Simulation summary

| crystal | space group | functional | density of states within about 0.4 eV of the Fermi level [states/eV per atom] |
|---|---|---|---|
| SrTa3O6 | R3m | PBEsol | 0.412 |